First-principles data

1. triclinic C₁₆H₁₆N₂O (space group P1̄, No. 2): r2SCAN+rVV10 average net Bader charge per C atom 0.10 e, average net Bader charge per H atom 0.06 e, average net Bader charge per O atom -0.63 e, average net Bader charge per N atom -0.93 e
2. SnTaNbO6 (space group P-31c): r2SCAN meta-GGA average net Bader charge per Sn atom 1.63 e, average net Bader charge per Ta atom 2.99 e, average net Bader charge per Nb atom 2.85 e, average net Bader charge per O atom -1.24 e
3. monoclinic Na₂Ag₂HfSe₄ (space group C2/m, No. 12): r2SCAN meta-GGA average net Bader charge per Na atom 0.87 e, average net Bader charge per Ag atom 0.21 e, average net Bader charge per Hf atom 2.13 e, average net Bader charge per Se atom -1.07 e
4. monoclinic CdAt₃ (space group C2, No. 5): r2SCAN+rVV10 average net Bader charge per Cd atom 0.69 e, average net Bader charge per At atom -0.23 e
5. rhombohedral ZnCr(BO₃)₂ (space group R3̄, No. 148): r2SCAN+U average net Bader charge per Zn atom 1.45 e, average net Bader charge per Cr atom 2.15 e, average net Bader charge per B atom 2.42 e, average net Bader charge per O atom -1.41 e
6. trigonal Mo₃Te₄Se₂ (space group P3m1, No. 156): r2SCAN+rVV10 average net Bader charge per Mo atom 0.80 e, average net Bader charge per Te atom -0.32 e, average net Bader charge per Se atom -0.57 e
7. AgTaMoO6 (space group P-31c): r2SCAN meta-GGA average net Bader charge per Ag atom 0.87 e, average net Bader charge per Ta atom 2.99 e, average net Bader charge per Mo atom 2.82 e, average net Bader charge per O atom -1.11 e
8. monoclinic Ni₁₃Al₄Sb₂Si₂O₂₈ (space group C2/m, No. 12): r2SCAN+U average net Bader charge per Ni atom 1.34 e, average net Bader charge per Al atom 2.57 e, average net Bader charge per Sb atom 3.00 e, average net Bader charge per Si atom 3.31 e, average net Bader charge per O atom -1.44 e
9. MgAgAs-type HfNiSn: r2SCAN meta-GGA average net Bader charge per Hf atom 1.60 e, average net Bader charge per Ni atom -1.21 e, average net Bader charge per Sn atom -0.39 e
10. monoclinic RbK₂CeCl₆ (space group P2₁/c, No. 14): r2SCAN+U average net Bader charge per Rb atom 0.87 e, average net Bader charge per K atom 0.88 e, average net Bader charge per Ce atom 2.10 e, average net Bader charge per Cl atom -0.79 e
11. monoclinic PdIrTe₄ (space group P2/m, No. 10): r2SCAN+rVV10 average net Bader charge per Pd atom -0.18 e, average net Bader charge per Ir atom -0.39 e, average net Bader charge per Te atom 0.14 e
12. B2 LuAu (space group Pm-3m): r2SCAN meta-GGA average net Bader charge per Lu atom 1.69 e, average net Bader charge per Au atom -1.69 e
13. C8H14N2O5 (space group Cc): r2SCAN+rVV10 average net Bader charge per C atom 0.75 e, average net Bader charge per H atom 0.20 e, average net Bader charge per O atom -1.25 e, average net Bader charge per N atom -1.29 e
14. tetragonal ScZrPd₂ (space group P4/mmm, No. 123): r2SCAN meta-GGA average net Bader charge per Sc atom 1.60 e, average net Bader charge per Zr atom 1.55 e, average net Bader charge per Pd atom -1.57 e
15. tetragonal ScZrTiIn (space group P4/nmm, No. 129): r2SCAN meta-GGA average net Bader charge per Sc atom 1.06 e, average net Bader charge per Zr atom -0.05 e, average net Bader charge per Ti atom 0.59 e, average net Bader charge per In atom -1.60 e
16. Cs2TlIn3I6 (space group C2/m): r2SCAN+rVV10 average net Bader charge per Cs atom 0.80 e, average net Bader charge per Tl atom 0.59 e, average net Bader charge per In atom 0.62 e, average net Bader charge per I atom -0.67 e